Calculated properties

Al₂ScYO₆ (space group R32) by DFT-PBE -> hole conductivity effective mass (directional harmonic mean) 0.940 m0, maximum phonon frequency at Γ (simulation cell) 741.1 1/cm
ordered Mg₀.₅Zn₀.₅Cl₂ (space group C2/m) by GLLB-SC (remark: doubtful) -> hole conductivity effective mass (directional harmonic mean) 1.451 m0
Li6CdCl8 (space group Fm-3m) by PBE+D3(BJ) (remark: doubtful) -> hole conductivity effective mass (directional harmonic mean) 1.512 m0
ordered Ba₃Si₀.₅Ge₀.₅O₅ (space group I-42m) by vdW-DF (remark: doubtful) -> hole conductivity effective mass (directional harmonic mean) 1.171 m0
WHfLiNaO₆ (space group R3) by DFT-PBE -> hole conductivity effective mass (directional harmonic mean) 2.455 m0, excess enthalpy over a mechanical mixture of R3 Li₂HfWO₆ and R3 Na₂HfWO₆ 20.06 meV/atom
ordered GaAl₀.₅In₀.₅O₃ (space group R3) by DFT-r2SCAN -> hole conductivity effective mass (directional harmonic mean) 1.702 m0, excess enthalpy over a mechanical mixture of R32 GaAlO₃ and R32 GaInO₃ 4.769 meV/atom
GaBAl₄N₆ (space group Cm) by DFT-PBE -> hole conductivity effective mass (directional harmonic mean) 0.754 m0, maximum phonon frequency at Γ (simulation cell) 864.3 1/cm
ordered InGa₀.₅Al₀.₅S₃ (space group R3) by DFT-PBEsol -> hole conductivity effective mass (directional harmonic mean) 0.632 m0, excess enthalpy over a mechanical mixture of R3 Ga₃AlS₆ and R3 In₃AlS₆ 13.15 meV/atom